Calculated properties

PBEsol predicts that a (110) film of TaC (about 8 Å thick) has a cell length a of 3.140 angstrom, a b of 4.440 angstrom, a mean nearest-neighbour (NN) spacing of 2.140 angstrom and a height difference Δz between the highest and lowest atoms of 6.301 angstrom.
r2SCAN predicts that Pt3Zn3Al2 in Pm has a cell length a of 5.325 angstrom, a b of 4.075 angstrom and a lattice constant c of 5.336 angstrom.
PBEsol predicts that GaAl2N3 in Cm has a cell length a of 11.48 angstrom, a b of 3.136 angstrom, a lattice constant c of 7.419 angstrom, a D_calc of 4.261 g/cc, a mean nearest-neighbour (NN) spacing of 1.899 angstrom and a lattice angle β of the conventional cell of 104.8 °.
PBE gives InTaO4 in Cmmm (under +2% of biaxial strain in the (100) plane ({110} on the underlying tetragonal axes)) a cell length a of 6.782 angstrom, a b of 7.239 angstrom and a lattice constant c of 3.229 angstrom.